r2SCAN+rVV10 predicts that the etch step *Ru + *OH + HF(g) → *Ru-F + H2O(g) (HF turning OH into H2O; once the site has reacted with 1 HF) on Ru(0001), with a quarter layer of O in hcp hollows (2×2) (1.01 nm² supercell) (remark: not checked against measurements) has an adsorption energy before reaction (negative if bound) of -0.37 eV, a reaction energy (from the separated reactants to the separated products) of 0.37 eV, a reaction energy (from the separated reactants to the separated products, at the best site found) of 0.18 eV and a reaction energy (from the separated reactants to the adsorbed products, before desorption) of -1.18 eV. r2SCAN gives the F(i)–P(N) center in gallium(III) nitride (GaN) (defect charge of -1) (remark: such values missed their lab check) an initial-state N 1s binding-energy shift from the perfect crystal (mean over 4 atoms 2.7 Å from the defect's centre) of -0.75 eV, an initial-state N 1s binding-energy shift from the perfect crystal (one atom 3.6 Å from the defect's centre) of -0.84 eV and an initial-state N 1s binding-energy shift from the perfect crystal (one atom 4.1 Å from the defect's centre) of -0.31 eV. r2SCAN+rVV10 predicts that MoO2Br2 adsorbed on amorphous Al2O3 with 7.2 OH per nm² (1.11 nm² cell) (remark: includes a surface proton's move; one patch of a glass that a learned potential made; the slab has a lower form) has a change in the cell's dipole moment on adsorption (positive if its positive end points outward) of -0.26 e Å, a zero-point correction to the adsorption energy of 0.07 eV and a harmonic entropy of adsorption (250 °C, 1 bar) of -200 J/(mol K). rev-vdW-DF2//r2SCAN+rVV10 gives the etch step *MoBr2 + *Br → MoBr3(g) (the Mo is an adatom, and takes Br from the terrace) on Br-covered Mo(110) (3.6 Br atoms per nm² on the terrace) (1.12 nm² supercell) (remark: not checked against measurements; other bonds change too; the open-shell product is less sure) a reaction energy (to the separated products) of 6.38 eV, a desorption energy of the gaseous product of 5.91 eV and a desorption energy of the gaseous product (from its lowest adsorbed form found) of 5.97 eV. LDA predicts that an antiparallel bilayer of PtS2 sliding from AbC AcB to AbC BaC stacking (under a vertical pressure of 8 GPa, sites lettered from the bottom, anions in capitals) (remark: not checked against measurements) has a lattice constant (fixed at the lone layer's) of 3.519 Å, a change in the electrostatic potential step (vacuum above minus below) of -399.3 mV, a switchable 2D polarization (half the magnitude of the change in the vertical dipole per area) of 1.768 pC/m, a sliding barrier of 84.86 meV per unit cell, a sliding barrier per area of 7.915 meV/Å² and a peak interlayer shear stress of 1920 MPa. r2SCAN predicts that the rock-salt phase of GaN containing 2.08 at.% Zn (cation basis) and 2.08 at.% O (anion basis) (0 GPa, Ga47ZnN47O quasirandom supercell, single configuration) (remark: not checked against measurements) has a lattice constant a of 4.221 Å. rev-vdW-DF2 predicts that the reaction Cu(dmap)2* → Cu(CH3N(CH3)CH2CH(CH2)O)(dmap)* + H* on Al-terminated θ-CuAl2(001) precovered with 1.6 dmap per nm² (1.83 nm² cell, dmap: 1-dimethylamino-2-propoxide) (remark: this method missed its lab check on clean surfaces' barriers; the surface itself rearranges; the layer rearranges into a higher form than its reference, and a lower one may exist; a lower path, on which other bonds change too, may exist) has an energy of the transition state relative to the gas-phase reactant of -1.05 eV. B2GP-PLYP-D3(BJ)//ωB97X-D3(BJ) predicts that the gas-phase dissociative electron attachment e⁻ + PCl2(OEt) → PCl2⁻ + OEt (remark: not checked against measurements; a structure keeps a stray imaginary mode) has a thermochemical threshold energy at 0 K of 2.21 eV. scalar-relativistic r2SCAN gives an isolated system of one neutral zirconium atom and one neutral thallium atom (lowest state found, V(r)/(Z_1Z_2e²/4πε_0r)) (remark: not checked against measurements; r2SCAN's free Zr atom has a configuration that isn't the lowest in CCSD(T); lacks spin-orbit coupling, which matters here) a screening function (1.1 Å apart) of 0.00426, a screening function (1.2 Å apart) of 0.00308, a screening function (1.3 Å apart) of 0.00224, a screening function (1.4 Å apart) of 0.00164, a screening function (1.5 Å apart) of 0.00120 and a screening function (1.6 Å apart) of 0.000871. CCSD(T)//ωB97X-D3(BJ) gives the gas-phase dissociative electron attachment e⁻ + IrHCl3 → IrCl3 + H⁻ (remark: not checked against measurements) a thermochemical threshold energy at 0 K of 1.93 eV. DLPNO-CCSD(T)/CBS//B3LYP-D4 plus ωB97M-V/SMD solvation predicts that Si-Si bond cleavage in SiHF2-SiH3 (a cluster model of silicon) by HF2⁻ in aqueous solution (3 additional explicit H₂O, etchant at 1 mol L⁻¹, alternative pathway (associative) rather than the lowest found) (remark: this method missed its lab check) has a Gibbs energy barrier at 25 °C (largest rise from the reactants or any minimum reached first) of 73.2 kJ/mol. PBEsol + non-self-consistent spin-orbit coupling on rescaled r2SCAN geometries predicts that a free-standing 0.95 nm thick (110) film of Ir in Fm-3m (7 atomic layers, 300 K, current along [001]) (remark: not checked against measurements) has a ballistic conductance per width (Fermi level shifted by -0.2 eV) of 13.1 G₀/nm, a ballistic conductance per width (Fermi level shifted by -0.1 eV) of 13.7 G₀/nm, a ballistic conductance per width (Fermi level shifted by +0.1 eV) of 12.5 G₀/nm and a ballistic conductance per width (Fermi level shifted by +0.2 eV) of 11.4 G₀/nm. r2SCAN+rVV10 predicts that a C atom (in C7H12HfNO; bonded to 3 H and N; one of 2 alike) of the adsorbed product of the step O-Hf(C5H5)(NMe2)2* + H2O → O-Hf(C5H5)(NMe2)(OH)* + HNMe2 (earlier: HfCp(NMe2)3 binds at O-H and loses NMe2 as HNMe2) on α-cristobalite SiO2(101) surface with 4.9 single silanol groups per nm² (at a coverage of 0.61/nm²) (remark: the product may have lower forms) has a shortest bond length C-H of 1.09 Å, a longest bond length C-H of 1.10 Å, a bond length C-N of 1.46 Å and a height above the adsorbate-free surface's top heavy atom of 2.7 Å. r2SCAN predicts that an O atom (neighbours Ga at 1.85 Å (which has 4 O), Ga at 1.88 Å (4 O), Ga at 1.92 Å (4 O); 2.38 Å from the defect) at an O vacancy (charge +2; the missing O was bonded to 3 Ga; nearest metals Ga at 2.4 Å, Ga at 2.4 Å, Ga at 3.0 Å, Ga at 3.2 Å and Ga at 3.5 Å) in Ga2O3 in the amorphous state (remark: such values missed their lab check; a learned potential made the glass; includes a lasting rearrangement of the glass) has a quadrupole coupling C_Q of ¹⁷O of 4.99 MHz and a field-gradient asymmetry η of 0.59. rev-vdW-DF2//r2SCAN+rVV10 predicts that the reaction HfH4* → Hf vacancy + HfH4(g) at a top Hf atom (originally bonded to 6 F) on HfF4(100) (1.52 nm² cell) (remark: not checked against measurements) has a desorption energy of the etch product of 3.78 eV. PBE0-D3(BJ)//ωB97X-D3(BJ) gives the gas-phase dissociation MoCl4(PMe3) → MoCl3(PMe3) + Cl (remark: not checked against measurements; a ground state's spin is unsure) a bond dissociation energy at 0 K of 3.39 eV. r2SCAN+rVV10 gives initially bare Cu(110), after adsorbing 16.7 N per nm² (0.72 nm² cell) (remark: a rebuilt layer, which a real surface needn't reach; from a provisional projection; the slab may be too thin) a mean ICOHP of the intact back bonds to Cu before the modification (lifted surface Cu bonded to 2 N of the added atoms) of -0.84 eV and a mean ICOHP of the intact back bonds to Cu after the modification (lifted surface Cu bonded to 2 N of the added atoms) of -0.46 eV. rev-vdW-DF2 predicts that the reaction RuCp2* → Ru(cyclo[CCHCHCHCH])(Cp)* + H* on Al-terminated RuAl(100) precovered with 22.3 Ru per nm² (1.61 nm² cell) (remark: this method missed its lab check on clean surfaces' barriers; it may split as it lands; the barrier may be far too high, as the path may not begin at the reactant's lowest pose; the program warned about an electronic state; the search may have missed a lower arrangement of the layer) has an activation barrier from the adsorbed reactant of 1.32 eV. rev-vdW-DF2 predicts that the reaction cyclo[CCCHCHCHCH]* → CCHCHCHCHC* on Si-terminated TiSi(210) (axes b < c < a) has a C-C distance in the transition state (breaking bond) of 1.90 Å, a magnitude of the transition state's imaginary frequency (rigid slab) of 389 cm-1, a net Bader charge on the adsorbate in the transition state of -1.81 e and a zero-point correction to the forward barrier of -0.11 eV. r2SCAN on HSE06 geometries gives the Va(Ge)–Va(Ge) center in germanium (Ge) (at the measured lattice, charge -2, spin 1, about C2h symmetry, nucleus: Ge with 4 Ge at 2.45 to 2.51 Å, 4.0 Å from the atom with the most spin, mean of 4 alike) (remark: the ground state is unsure; probably depends on the cell's size; the isotropic part lacks core polarization) an isotropic ⁷³Ge hyperfine coupling a of -5.90 MHz and an axial ⁷³Ge hyperfine coupling b (A∥ = a + 2b) of -0.67 MHz. r2SCAN+rVV10 predicts that the etch step *ReF2 + *F → ReF3(g) (the Re is an adatom, and takes F from the terrace) on Re(0001) with 1.0 F per nm² on its terrace (1.05 nm² cell) (remark: not checked against measurements) has a reaction energy (to the adsorbed products, before desorption) of 0.04 eV. one-shot HSE06 on r2SCAN+rVV10 orbitals and geometries predicts that a freestanding ZrO2 membrane with (001) faces and 6 cation layers, derived from the monoclinic P21/c polymorph (with 1 × (3 O → 2 N) substitution on each surface per 27 Å² cell) (remark: not checked against measurements; the k-mesh can miss a band edge) has an electron affinity (from the bulk band edge, mean of both faces) of 3.32 eV. HISS predicts that Al_In-H complex near the a-HfO2/a-In3GaZn2O8 interface (d_int = 1.5 Å (in a-In3GaZn2O8, from interface #1)) (remark: one site in one model; not checked against measurements) has a binding energy (positive if bound) relative to a free H atom (charge 0 before and after) of -0.36 eV. r2SCAN with HSE06 band edges gives the Mn(Al) defect in aluminum arsenide (AlAs) (each chemical potential set to the energy per atom of the pure element) (remark: not checked against measurements) a formation energy with Fermi level in mid gap of 0.97 eV and a most stable charge with Fermi level in mid gap of -1 e.